Calculated properties

the Ru3PdAl4(001) surface in Pmmm was studied in the study of adsorption in the RPA (on RPBE's orbitals and structures), where its energy of CO on one atom less that at its best other site, in the RPA equals -0.50 eV.

the Ru3Zn(001) surface in C2/m (sites: 2) was studied in the study of adsorption in the RPA (on RPBE's orbitals and structures), where its energy of CO on one atom less that at its best other site, in the RPA equals -0.27 eV.